## wolframite-type magnesium molybdate(110) slab, 7.2 Å film
r²SCAN+rVV10 results
IP: 7.61 eV